DFT results

Q: What does RPBE give for vanadium-site aluminum in VSi₂ (space group P6₂22) (remark: not checked against measurements)?
A: The ΔEf relative to the most stable Al site (V-rich limit set by E_f = 0 for a native defect) is 3.53 eV, the ΔEf relative to the most stable Al site (Si-rich limit set by E_f = 0 for a native defect) is 0.00 eV and the formation energy relative to the most stable Al site, at the midpoint of the chemical potential range is 1.10 eV.

Q: What does r2SCAN give for nickel-site aluminum in Ni₂Si (space group Pnma) (Wyckoff 4c site of Ni, shortest interatomic distance 2.29 Å (to Si)) (remark: not checked against measurements)?
A: The ΔEf relative to the most stable Al site (Ni-rich limit set by E_f = 0 for a native defect) is 2.82 eV, the ΔEf relative to the most stable Al site (Si-rich limit set by E_f = 0 for a native defect) is 0.36 eV and the formation energy relative to the most stable Al site, at the midpoint of the chemical potential range is 1.15 eV.

Task: estimate the PBEsol result for silicon-site aluminum in TiSi (space group Pnma) (remark: not checked against measurements).
Answer: ΔEf relative to the most stable Al site (Ti-rich limit set by E_f = 0 for a native defect) 0.00 eV, ΔEf relative to the most stable Al site (Si-rich limit set by E_f = 0 for a native defect) 2.11 eV and formation energy relative to the most stable Al site, at the midpoint of the chemical potential range 0.00 eV

Q: What does r2SCAN give for cobalt-site aluminum in CoSi (space group P2₁3) (remark: not checked against measurements; may not be converged with the cell's size)?
A: The ΔEf relative to the most stable Al site (Co-rich limit set by E_f = 0 for a native defect) is 3.68 eV, the ΔEf relative to the most stable Al site (Si-rich limit set by E_f = 0 for a native defect) is 0.33 eV and the formation energy relative to the most stable Al site, at the midpoint of the chemical potential range is 2.01 eV.